Calculated properties

orthorhombic LiHS in Pmc2_1, No. 26, manganese substituting for lithium (MnLi), 25% Mn-doped; r2SCAN; net spin magnetic moment per cell 4 μ_B; maximum site-projected spin moment 3.878 μ_B
cubic intermetallic MoWCo4 in F-43m, No. 216, manganese substituting for cobalt (MnCo), 6.25% Mn-doped; PBEsol (remark: doubtful); net spin magnetic moment per cell 8.162 μ_B
trigonal Mo4S3Se5 in P3m1, No. 156, vanadium substituting for molybdenum (site 2 of 4), 1 out of 12; PBEsol (remark: doubtful); net spin magnetic moment per cell 0.199 μ_B; maximum site-projected spin moment 0.123 μ_B
tetragonal K3ZnH5 (potassium zinc hydride) in I4/mcm, No. 140, barium substituting for potassium (BaK) (10-fold site), 1 out of 12; PBEsol (remark: doubtful); net spin magnetic moment per cell 0.333 μ_B; maximum site-projected spin moment 0.022 μ_B
tetragonal MgRh2O4 (magnesium rhodium oxide) in I4_1/amd, No. 141, chromium substituting for rhodium (CrRh), 1 out of 8; r2SCAN; net spin magnetic moment per cell 3 μ_B; maximum site-projected spin moment 2.863 μ_B
monoclinic Hf3ZrS5Se3 in Pm, No. 6, neutral sulfur-site vacancy (VS) (site 2 of 5), 24-atom supercell; PBE+D3(BJ) (remark: doubtful: the moment doesn't fit the electron count, so bands are partly filled on this k-mesh); net spin magnetic moment per cell 1.547 μ_B; maximum site-projected spin moment 0.186 μ_B
trigonal Mg2ZnO3 (magnesium zinc oxide) in P-3m1, No. 164, silver substituting for zinc (AgZn), 1 out of 4; PBE; net spin magnetic moment per cell 1 μ_B; maximum site-projected spin moment 0.394 μ_B
tetragonal MgO (magnesium oxide) in P4_2/mnm, No. 136, iron substituting for magnesium (FeMg), 1 out of 16; LDA; net spin magnetic moment per cell 4.074 μ_B; maximum site-projected spin moment 3.440 μ_B
cubic CaB6 (calcium boride) in Pm-3m, No. 221, hafnium substituting for calcium (HfCa), 1 out of 8; PBEsol (remark: doubtful); net spin magnetic moment per cell 0.275 μ_B; maximum site-projected spin moment 0.060 μ_B
monoclinic GaAlN2 (gallium aluminum nitride) in Cm, No. 8, neutral gallium interstitial (Ga_{i}), 48-atom supercell; LDA; net spin magnetic moment per cell 1 μ_B; maximum site-projected spin moment 0.301 μ_B
ilmenite-type MgGeO3, neutral germanium-site vacancy (VGe), 40-atom supercell; PBEsol; net spin magnetic moment per cell 4 μ_B; maximum site-projected spin moment 0.487 μ_B
orthorhombic In2PAs in Pmm2, No. 25, neutral phosphorus-site vacancy (VP) (site 3 of 3), 24-atom supercell; PBEsol (remark: doubtful); net spin magnetic moment per cell 0.343 μ_B; maximum site-projected spin moment 0.061 μ_B
triclinic Ti3VO8 (titanium vanadium oxide) in P1, No. 1, neutral vanadium interstitial, 36-atom supercell; PBEsol; net spin magnetic moment per cell 7.964 μ_B
hexagonal ScAl2N3 (scandium aluminum nitride) in P6_3mc, No. 186, carbon substituting for nitrogen (CN) (next to 3 Al and 1 Sc), 4.17% C-doped; r2SCAN; net spin magnetic moment per cell 1 μ_B
α-quartz SiO2 in P3_221, No. 154, nitrogen substituting for oxygen (NO), 1 out of 18; PBE+D3(BJ); net spin magnetic moment per cell 1 μ_B; maximum site-projected spin moment 0.519 μ_B
Ge4Te3Se, antimony substituting for tellurium (SbTe) (site 2 of 2) in a sheet, 16.7% Sb-doped; PBEsol (remark: doubtful); net spin magnetic moment per cell 0.290 μ_B; maximum site-projected spin moment 0.029 μ_B
RuTe2 in Pa-3, neutral Ru-on-Te antisite, 24-atom cell; LDA; net spin magnetic moment per cell 1.929 μ_B; maximum site-projected spin moment 0.978 μ_B
monoclinic SnSi7C8 in Cm, No. 8, indium substituting for silicon (InSi) (site 5 of 7), 1 out of 14; r2SCAN (remark: doubtful); net spin magnetic moment per cell 0.123 μ_B; maximum site-projected spin moment 0.031 μ_B
CdZn2S3 in P3m1, As substituting for S (next to 1 Cd and 3 Zn), 3.7% As; LDA (remark: doubtful); net spin magnetic moment per cell 0.282 μ_B; maximum site-projected spin moment 0.107 μ_B
tetragonal HfZrO4 (hafnium zirconium oxide) in P-4m2, No. 115, nitrogen substituting for oxygen (NO) (10-fold site), 3.12% N-doped; PBE; net spin magnetic moment per cell 1 μ_B; maximum site-projected spin moment 0.511 μ_B
orthorhombic MgCdZn2S4 (magnesium cadmium zinc sulfide) in Amm2, No. 38, neutral cadmium-site vacancy (VCd), 32-atom supercell; optB88-vdW (remark: doubtful: the moment doesn't fit the electron count, so bands are partly filled on this k-mesh); net spin magnetic moment per cell 1.112 μ_B; maximum site-projected spin moment 0.285 μ_B
layered LiCoO2 in R-3m, No. 166, germanium substituting for cobalt (GeCo), 1 out of 7; RPBE; net spin magnetic moment per cell 1 μ_B; maximum site-projected spin moment 0.155 μ_B
monoclinic In3AlP3As in Pm, No. 6, neutral indium-site vacancy (VIn) (site 1 of 3), 32-atom supercell; HSE06; net spin magnetic moment per cell 3 μ_B; maximum site-projected spin moment 0.317 μ_B
sapphire (Al2O3), neutral aluminum-site vacancy (VAl), 40-atom supercell; PBE; net spin magnetic moment per cell 3 μ_B; maximum site-projected spin moment 0.372 μ_B
rhombohedral Mg2SnGeO6 in R3, No. 146, aluminum substituting for tin (AlSn), 1 out of 4; PBEsol; net spin magnetic moment per cell 1 μ_B; maximum site-projected spin moment 0.136 μ_B
In5AlN6 in P3m1, neutral In vacancy (site 2 of 5), 36-atom cell; PBE; net spin magnetic moment per cell 3 μ_B; maximum site-projected spin moment 0.500 μ_B
TaNbO5 in Pmm2, neutral H interstitial, 28-atom cell; PBE; net spin magnetic moment per cell 1 μ_B; maximum site-projected spin moment 0.364 μ_B
hexagonal Ge3Si3N8 in P-6, No. 174, aluminum substituting for germanium (AlGe), 1 out of 6; revPBE (remark: doubtful: the moment doesn't fit the electron count, so bands are partly filled on this k-mesh); net spin magnetic moment per cell 0.852 μ_B; maximum site-projected spin moment 0.219 μ_B
tetragonal In3As2Sb in I-4m2, No. 119, tin substituting for antimony (SnSb), 1 out of 5; r2SCAN (remark: doubtful); net spin magnetic moment per cell 0.248 μ_B; maximum site-projected spin moment 0.042 μ_B
monoclinic MgSc2GeO6 in P2_1/c, No. 14, phosphorus substituting for oxygen (PO) (site 1 of 3), 1 out of 24; r2SCAN+D3(BJ); net spin magnetic moment per cell 1 μ_B; maximum site-projected spin moment 0.328 μ_B
tetragonal Mg2SnSiN4 in I-4, No. 82, neutral magnesium-site vacancy (VMg) (site 1 of 2), 32-atom supercell; revPBE; net spin magnetic moment per cell 2 μ_B; maximum site-projected spin moment 0.484 μ_B
MoSSe in P63mc, neutral Mo vacancy, 24-atom cell; HSE03; net spin magnetic moment per cell 0.001 μ_B; maximum site-projected spin moment 0.001 μ_B